Simulation summary

DFT (r2SCAN) predicts that interstitial H in TiSi2 (Cmcm) (remark: not checked against measurements) has a formation energy relative to the most stable H site in the extreme Si-rich limit, where a native defect has zero formation energy of 0.39 eV.